First-principles data

BGaN2 (space group #115) was studied in DFT (PBEsol) (remark: doubtful: the cell and its end members may not have kept one structure), where its enthalpy of mixing ΔH_mix from the F-43m end members GaN and BN equals 327.5 meV/atom.
B3GaN4 (space group #215) was studied in RPA@r²SCAN, where its enthalpy of mixing ΔH_mix from the F-43m end members GaN and BN equals 353.2 meV/atom.